Calculated properties

- orthorhombic ordered In0.4Ga0.6As0.6Sb0.4 (space group Imm2): r2SCAN+SOC (remark: doubtful: it includes the strain energy of another functional's geometry) ΔHf -0.31 eV per atom
- orthorhombic Ru5Pt2 (010) surface (space group Immm), 5.7 Å slab: DFT-HSE06 DOS within ~0.2 eV of EF 0.833 states/eV per atom